Calculated properties

The ligand transfer F* + Al(CH3)3 → CH3* + AlF(CH3)2, which hands CH3 to a top Al atom (originally bonded to 2 O and 2 F; already with 1 CH3 in place of as many F) on fluorinated α-Al2O3(0001) with 10.2 F/nm² (1.37 nm² supercell) was studied in r2SCAN+rVV10 (remark: the saddle may be that of another motion; the starting surface has a lower form), where its r(C-Al) at the TS, bond formed equals 2.60 Å, its r(Al-F) at the TS, bond formed equals 1.89 Å, its interatomic Al-C distance in the activated complex (bond cleaved by the reaction) equals 2.00 Å, its interatomic F-Al distance in the activated complex (bond cleaved by the reaction) equals 1.73 Å and its lower limit of the imaginary vibrational frequency at the transition state equals 128 cm-1.
The complex formed by a Sc atom occupying a Mg lattice site and a Ga atom occupying a Mg lattice site (ScMg–GaMg) in magnesium oxide MgO (charge -1, spin 1/2, about C2v symmetry, nucleus: O with 5 Mg at 2.03 to 2.13 Å and 1 Sc at 2.20 Å, 2.2 Å from the atom with the most spin, mean of 2 alike) was studied in r2SCAN on HSE06 geometries (remark: the sign means little, as η is near 1), where its ¹⁷O C_Q equals -0.77 MHz.
Within r2SCAN+rVV10, the band of the rock of CH3 bonded to C (the highest in wavenumber of 3 such; 4 modes per cell) at the reacting site after the step O-H* + Mo(NtBu)2(NMe2)2 → O-Mo(NtBu)2(NMe2)* + HNMe2 on α-cristobalite SiO2(101) with a single-silanol density of 4.9 nm⁻² (1.6 nm² surface cell) (remark: not checked against measurements; the product may have lower forms) is found to have an absolute IR intensity A per cell (E-field perpendicular to the surface) of 22 km/mol.
Within PW6B95-D3(BJ)//ωB97X-D3(BJ), the product complex of the gas-phase abstraction Rh(MeCp)(chd) + O → Rh(cyclo[CH2CHCHCHCHCH])(MeCp) + OH (triplet; chd: 1,3-cyclohexadiene) (remark: not checked against measurements) is found to have a 298 K enthalpy referenced to the isolated reactants of -255.6 kJ/mol.
layered hexagonal (held flat) AlN with Mg on 16.7% of the cation sites and Hf on 16.7% of the cation sites (clamped to the wurtzite phase's (0001) plane at +3% biaxial strain, one quasi-random Al32Mg8Hf8N48 cell) was studied in r2SCAN (remark: not checked against measurements), where its a equals 3.337 Å and its lattice parameter c equals 4.384 Å.
one Nb atom on a substrate-free 1T-TiS2 single layer with an isolated S vacancy in the upper atomic plane of S was studied in RPBE on r2SCAN+rVV10 geometries (remark: the same calculation in r2SCAN+rVV10 missed its lab check; a lower state that displaces an atom of the sheet isn't counted; a site away from the opening is lower), where its binding energy at the most stable site, relative to the free atom (positive = bound) equals 5.29 eV and its energy at the most stable site relative to an adatom on the pristine sheet equals 0.13 eV.
a C dangling bond (backed by three Si) with added H near the interface of SiO2 on the polar faces of 4H-SiC (model 4) (0.9 Å into the 4H-SiC from interface 2, the C face, (000-1), of 4H-SiC against SiO2) was studied in r2SCAN (remark: one site in one model; a lower structure may be missing; the same calculation in HSE06 missed its lab check), where its binding energy of H relative to a free H atom (positive if bound), charge state 0 before and after binding equals 4.35 eV, its energy required to remove the bound H as a free atom when the Fermi level lies at the 4H-SiC valence band maximum (VBM) equals 4.35 eV, its binding energy relative to an isolated H atom with the Fermi level at midgap of 4H-SiC (positive = bound) equals 4.35 eV and its H removal energy referenced to the free atom at E_F = E_v + E_g of 4H-SiC (positive if bound) equals 3.12 eV.
Within HSE06 ΔSCF, a Si atom (bonded to 3 O at 1.69 to 1.75 Å and 1 Hf at 2.69 Å; 1.4 Å from the defect's centre; 0.6 Å into the amorphous SiO2 from the interface) at an O vacancy (charge -1; spin moment 1 μB; 0.6 Å into the amorphous SiO2 from the interface) in a stack of m-HfO2(001)/a-SiO2 heterostructure (remark: atoms' shifts narrowly missed their lab check; one small model of the interface; the mean of any spin-split line; the frozen core made Si's shifts 12% too large in test molecules) is found to have a defect-induced shift in the Si 2p binding energy of the same atom of -1.71 eV.
the reaction CO2* → CO* + O* on Si-terminated tetragonal WSi2(112) precovered with 12.9 O per nm² (1.24 nm² cell) was studied in optB88-vdW//rev-vdW-DF2 (remark: the same calculation in rev-vdW-DF2 missed its lab check on clean surfaces' barriers; the surface itself rearranges; the layer rearranges into a higher form than its reference, and a lower one may exist; may include a further rebuilding of the surface), where its E_TS − E_IS, with the adsorbed reactant as initial state equals 1.24 eV, its reverse E_a relative to isolated adsorbed products equals 1.82 eV, its transition-state energy referenced to the vapor-phase reactant equals 0.32 eV and its transition-state destabilization relative to the clean surface, both energies referenced to the gas (positive = less stable) equals 0.69 eV.
A Ge atom (bonded to 1 F at 1.73 Å, 2 O at 1.75 Å and 1 Ge at 2.43 Å; bonded to the added F; 0.9 Å into the amorphous GeO2 from the interface) at a Ge dangling bond (backed by two O and one Ge) with added F (charge 0; 1.7 Å into the amorphous GeO2 from the interface) in a stack of GeO2 on Ge(001) (model 2) was studied in HSE06 (remark: one small model of the interface), where its IAO atomic charge of germanium in the electronic ground state equals 1.31 e.
Within r2SCAN, Zn-doped Σ5 (210)[001] symmetric tilt grain boundary of bcc W (Γ = 1/0.90 atoms/nm²) (remark: not checked against measurements; the fracture surfaces are metastable) is found to have a surface segregation energy from a substitutional site in bulk W, solute at its most stable site on either fracture surface (negative if bound) of -2.58 eV.
Mn at the Σ11 (113)[1-10] symmetric tilt grain boundary in bcc Mo (substituting for Mo, 3.04 solute atoms per nm²) was studied in LDA + Landauer transport (remark: the same calculation in r2SCAN missed its lab check on pure metals' clean boundaries; the functionals differ widely on the added resistance; what a magnetic solute adds depends strongly on the functional; the functionals differ on the solute's moment; may not be converged; its magnetic state is unsure), where its RA of the spin-up channel alone equals 1.70 fΩ m² and its RA_↓ equals 1.70 fΩ m².
CH3CH2OH* dissociating to CH3CHOH* + H* on Ru(0001) at 1.9 chd/nm² (1.59 nm² cell, chd: 1,3-cyclohexadiene) was studied in RPBE//rev-vdW-DF2 (remark: any barrier to entering the layer is left out), where its transition-state energy referenced to the vapor-phase reactant equals 1.19 eV.
cleavage of the WOCl3(AsH3)–Cl bond in gas-phase WOCl4(AsH3) was studied in CCSD(T)//ωB97X-D3(BJ) (remark: not checked against measurements; some of this molecule's thresholds have a large triples correction), where its energy required to break the bond at T = 0 K equals 2.50 eV.
Within HSE06, a Pt atom occupying a Ga lattice site (PtGa) in gallium nitride GaN (charge +1, spin 1, about Cs symmetry, nucleus: Ga with 4 N at 1.93 to 1.99 Å, 3.16 Å from the atom with the most spin, mean of 2 alike) (remark: the ground state is unsure) is found to have an e²qQ/h for ⁶⁹Ga of 17.8 MHz, an EFG asymmetry parameter η of 0.42, a Voronoi spin population of the atom of -0.001 electrons, a local s-channel spin population (PAW-sphere projection) of -0.001 electrons, an integrated p spin density inside the atomic PAW sphere of -0.003 electrons and an integrated d spin density inside the atomic PAW sphere of 0.002 electrons.
A Li atom occupying a C lattice site (LiC) in 3C-SiC [F-43m, No. 216] (1 × 10²⁰ defects per cm³ in the +1 charge state, 2 unpaired spins each, lithium displaced to an interstitial-like position next to its vacated site, excluding scattering by free carriers) was studied in HSE06 (partly with r2SCAN force constants) + T-matrix and Boltzmann transport (remark: the same calculation in r2SCAN missed its lab check on dopants that give free carriers; leaves out scattering by the defect's spin or reorientation; from a small supercell, whose images affect the defect strongly; rough, as a distortion around the defect is nearly unstable), where its mean phonon-defect scattering rate at 2 THz (mass perturbation only) equals 0.0021 ns⁻¹, its mean phonon-defect scattering rate at 3 THz (mass perturbation only) equals 0.011 ns⁻¹, its mean phonon-defect scattering rate at 4 THz (mass perturbation only) equals 0.035 ns⁻¹, its mean phonon-defect scattering rate at 6 THz (mass perturbation only) equals 0.19 ns⁻¹, its mean phonon-defect scattering rate at 8 THz (mass perturbation only) equals 0.78 ns⁻¹ and its mean phonon-defect scattering rate at 12 THz (mass perturbation only) equals 1.5 ns⁻¹.